{"compound": "NbAuAl", "space_group": "Cmcm, #63", "method": "r²SCAN", "theoretical density [g/cm³]": 10.67, "E_coh per atom [eV/atom]": 4.88, "total density of states (TDOS) at E_F [per eV per atom]": 0.46}
{"compound": "K₃Na₃TcAs₃O", "space_group": "P6₃mc, #186", "method": "r²SCAN", "theoretical density [g/cm³]": 2.99, "E_coh per atom [eV/atom]": 2.79}
{"compound": "LiMg₂MnTe₄", "space_group": "I-42m, #121", "method": "PBE", "theoretical density [g/cm³]": 3.96, "energy relative to competing phases [meV/atom]": 105, "E_coh per atom [eV/atom]": 2.86, "total density of states (TDOS) at E_F [per eV per atom]": 0.65}
{"compound": "Pt₂Te₂Se", "space_group": "R-3m, #166", "method": "r²SCAN+rVV10", "theoretical density [g/cm³]": 10.55, "energy relative to competing phases [meV/atom]": 23, "E_coh per atom [eV/atom]": 4.39, "total density of states (TDOS) at E_F [per eV per atom]": 0.27}
{"compound": "Zr2N", "space_group": "P42/mnm", "method": "r²SCAN", "theoretical density [g/cm³]": 6.74, "energy relative to competing phases [meV/atom]": -34, "E_coh per atom [eV/atom]": 6.77, "total density of states (TDOS) at E_F [per eV per atom]": 0.43}
{"compound": "V₃Cr₂B₁₂", "space_group": "P6/mmm, #191", "method": "r²SCAN", "theoretical density [g/cm³]": 4.79, "energy relative to competing phases [meV/atom]": 22, "E_coh per atom [eV/atom]": 6.13, "total density of states (TDOS) at E_F [per eV per atom]": 0.25}
{"compound": "Ti₃Te", "space_group": "Pm-3n, #223", "method": "r²SCAN", "theoretical density [g/cm³]": 6.45, "energy relative to competing phases [meV/atom]": 58, "E_coh per atom [eV/atom]": 4.45, "total density of states (TDOS) at E_F [per eV per atom]": 1.20}
{"compound": "TbCd₂", "space_group": "P6/mmm, #191", "method": "PBE", "theoretical density [g/cm³]": 8.57, "energy relative to competing phases [meV/atom]": -27, "total density of states (TDOS) at E_F [per eV per atom]": 0.72}
{"compound": "rubidium nickel chloride", "space_group": "P6₃/mmc, #194", "method": "PBE", "theoretical density [g/cm³]": 3.20, "energy relative to competing phases [meV/atom]": -29, "E_coh per atom [eV/atom]": 3.19}
{"compound": "lithium yttrium iodide", "space_group": "C2, #5", "method": "r²SCAN+rVV10", "theoretical density [g/cm³]": 4.40, "energy relative to competing phases [meV/atom]": 3, "E_coh per atom [eV/atom]": 3.26}
{"compound": "Lu2BiO", "space_group": "P4/nmm", "method": "HSE06", "theoretical density [g/cm³]": 11.36}
{"compound": "RbCoCrF₆", "space_group": "C2/m, #12", "method": "r²SCAN+U", "theoretical density [g/cm³]": 3.78, "energy relative to competing phases [meV/atom]": -8}
{"compound": "BaSrSm₂Se₄S", "space_group": "Cmc2₁, #36", "method": "PBE", "theoretical density [g/cm³]": 5.29, "energy relative to competing phases [meV/atom]": 29}
{"compound": "EuMnCl₄", "space_group": "Cmcm, #63", "method": "PBE", "theoretical density [g/cm³]": 3.08, "E_coh per atom [eV/atom]": 3.67}
{"compound": "Mg₂NbNi₃As₃", "space_group": "P3m1, #156", "method": "r²SCAN", "theoretical density [g/cm³]": 6.39, "energy relative to competing phases [meV/atom]": 74, "E_coh per atom [eV/atom]": 4.09, "total density of states (TDOS) at E_F [per eV per atom]": 0.45}
{"compound": "RbIrCl₆", "space_group": "R-3, #148", "method": "r²SCAN+rVV10", "theoretical density [g/cm³]": 4.08, "E_coh per atom [eV/atom]": 3.10}
{"compound": "beryllium phosphorus nitride", "space_group": "Fd-3m, #227", "method": "r²SCAN", "theoretical density [g/cm³]": 3.98, "energy relative to competing phases [meV/atom]": 259, "E_coh per atom [eV/atom]": 4.84}
{"compound": "cubic spinel cobalt ferrite", "method": "r²SCAN", "theoretical density [g/cm³]": 5.29, "energy relative to competing phases [meV/atom]": 30, "E_coh per atom [eV/atom]": 5.15, "total density of states (TDOS) at E_F [per eV per atom]": 0.27, "observed": "density = 5.29 g/cm³ (spinel, X-ray density)"}
{"compound": "CuCoF₆", "space_group": "C2/m, #12", "method": "r²SCAN+U", "theoretical density [g/cm³]": 4.05, "energy relative to competing phases [meV/atom]": 9}
{"compound": "RbLi₂BO₃", "space_group": "R32, #155", "method": "r²SCAN", "theoretical density [g/cm³]": 2.52, "energy relative to competing phases [meV/atom]": 64, "E_coh per atom [eV/atom]": 4.90}
{"compound": "CePr2I2Br5", "space_group": "I4/mmm", "method": "r²SCAN+U", "theoretical density [g/cm³]": 5.47, "total density of states (TDOS) at E_F [per eV per atom]": 0.369}
{"compound": "RbCaZr2F11", "space_group": "Cm", "method": "r²SCAN", "theoretical density [g/cm³]": 3.72, "energy relative to competing phases [meV/atom]": 38, "E_coh per atom [eV/atom]": 5.56}
{"compound": "La₂CeAu₃Te₃", "space_group": "P-62m, #189", "method": "PBE", "theoretical density [g/cm³]": 8.89, "energy relative to competing phases [meV/atom]": 69, "E_coh per atom [eV/atom]": 4.34, "total density of states (TDOS) at E_F [per eV per atom]": 0.49}
{"compound": "SBr2", "space_group": "I-42d", "method": "r²SCAN+D4", "theoretical density [g/cm³]": 3.42, "energy relative to competing phases [meV/atom]": 117}